Calculated properties

Formula, Symmetry, Functional, Result, experimental value
BeTe, F-43m, r2SCAN+D4, formation energy -0.48 eV/atom, -
cubic BaTiO3, "Pm-3m, #221", r2SCAN, elastic constant C12 113 GPa; elastic constant C13 113 GPa, C12 = 140 GPa (cubic)
Sc2Co, "I4/mcm, #140", r2SCAN+D4, spin moment of Sc 0.00 μB; spin moment of Co 0.83 μB, -
Ca2CuO3, "Immm, #71", revPBE, bulk modulus 102 GPa, -